First-principles data

With r²SCAN+rVV10, we obtain for one Cu atom on free-standing pristine monolayer MoS2 in the 1H phase, under 4% biaxial tension (at its adsorption site) (remark: the spin state depends on the k-mesh) an atomic moment of copper by Hirshfeld analysis of 0.01 μB and a total spin moment M_tot of 1 μB.